compound, case, functional, remark, "reaction energy for chemisorption from the gas, with reaction at the surface (negative = exothermic) [eV]"
"AlMe3 adsorbed on hydroxylated β-Ga2O3(010), with 5.8 terminal OH and 5.8 bridging OH per nm²", "coverage 0.73 per nm², reacted: split into AlC2H6 (on O) and CH3 (on Ga), 1 Al-C bond opened", RPBE-D3//r2SCAN+rVV10, "not checked against measurements; counts from the monomer, though the vapour can be largely dimers; other products may be lower", -2.11
SiMe2(NMe2)2 adsorbed on bare RuO2(110), "coverage 0.85 per nm², reacted: split into SiC4H12N (on O) and C2H6N (on Ru), 1 Si-N bond opened", r2SCAN+rVV10, this method missed its lab check; the slab's magnetism is unchecked; the slab's magnetism is probably much exaggerated; other products may be lower, -3.51
"atomic N adsorbed on hydroxylated α-Al2O3(0001), with 15.3 bridging OH per nm²", "coverage 0.73 per nm², reacted: NH (with H from the surface, on O)", rev-vdW-DF2//r2SCAN+rVV10, not checked against measurements; other products may be lower, -2.25
"ClF₃ on the Si(100)-(2×1):Cl surface, one Cl on every dimer atom", "coverage 0.85 per nm², reacted: split into Cl (on Si) and 3 × F (on Si), 3 Cl-F bonds opened", HSE06-D3//r2SCAN+rVV10, not checked against measurements; other products may be lower, -10.26
AlMe2(OiPr) adsorbed on amorphous SiO2 with 4.1 OH per nm², "coverage 0.69 per nm², reacted: split into AlC4H10O (on O) and CH3 (on Si), 1 Al-C bond opened", rev-vdW-DF2//r2SCAN+rVV10, "the same calculation in r2SCAN+rVV10 missed its lab check; one small patch, and a learned potential made the glass; counts from the monomer, though the vapour can be largely dimers; the surface is metastable, as it has a lower form; other products may be lower", -2.12
adsorbed SiH₂Cl₂ on a fluorinated wz-ZnO (101̄0) surface carrying 11.9 F atoms per nm², "coverage 0.75 per nm², reacted: split into SiH2FCl (with F from the surface, unbound) and Cl (on Zn), 1 Si-Cl bond opened", ωB97M-V//r2SCAN+rVV10, "not checked against measurements; the surface is metastable, as it has a lower form; other products may be lower", -1.47
"2,2,6,6-tetramethyl-3,5-heptanedione (enol) adsorbed on Mo(110), with half a layer of O in threefold hollows (2×1)", "coverage 0.55 per nm², reacted: split into C11H19O2 (on Mo) and H (on O), 1 O-H bond opened", vdW-DF2, not checked against measurements; other products may be lower, -1.39
SF₄ adsorbate on a clean TiO₂(101) substrate (anatase phase), "coverage 0.86 per nm², reacted: split into SF3 (on O) and F (on Ti), 1 S-F bond opened", RPBE-D3//r2SCAN+rVV10, not checked against measurements, -0.68
AsH₃ adsorption on clean Ia-3 Y₂O₃(111), "coverage 0.52 per nm², reacted: split into AsH2 (on Y) and H (on O), 1 As-H bond opened", RPBE-D3//r2SCAN+rVV10, not checked against measurements; other products may be lower, -1.55
"Sn(NMe2)4 adsorbed on Ru(0001), with a quarter layer of O in hcp hollows (2×2)", "coverage 0.99 per nm², reacted: split into SnC6H18N3 (on Ru) and C2H6N (on Ru), 1 Sn-N bond opened", r2SCAN+rVV10, not checked against measurements; other products may be lower, -3.82
SiMe3(NHSiMe3) adsorbed on bare AlN(10-10), "coverage 0.59 per nm², reacted: split into Si2C5H16N (on Al and N) and CH3 (on Al), 1 Si-C bond opened", HSE06-D3//r2SCAN+rVV10, not checked against measurements; other products may be lower, -4.11
NF₃ on the bare RuAl(110) surface, "coverage 1.00 per nm², reacted: split into N (on Al and Ru) and 3 × F (on Al and Ru), 3 F-N bonds opened", vdW-DF2, the same calculation in r2SCAN+rVV10 missed its lab check; other products may be lower, -10.36